Calculated properties

1. InAlPAs (space group Pmm2, No. 25), selenium on the phosphorus site, 1 out of 8: DFT-r2SCAN calculated largest spacing between adjacent energy levels near the Fermi level 1.397 eV, calculated highest occupied to lowest unoccupied eigenvalue gap 0.000 eV
2. CeCu2SiGe (100) surface (space group I4mm, No. 107), 4.1 Å thin film: DFT-r2SCAN (remark: doubtful: the cell isn't fully relaxed) electronic density of states near the Fermi level (within about 0.2 eV) 0.412 states/eV per atom, electron spin polarization in an energy window around E_F 23.08 %, maximum local spin moment 1.040 Bohr magnetons
3. Cd2HgS2Se (space group P3m1), (11-20) surface, 4.3 Å film: HSE06@PBE IP 6.39 eV
4. PbGeSi4N8 (space group Pm, No. 6): GFN1-xTB (tight binding) bulk modulus 147 GPa